formula; symmetry; case; functional; remark; result
Hg2GeO4; #70; atomically thin sheet, thickness of 2 layers; rVV10; -; ionization energy 6.9 eV
Rh3Si2; P-3m1; neutral O interstitial, 30-atom cell, Si-rich; DFT-PBEsol; doubtful; formation enthalpy 1.3 eV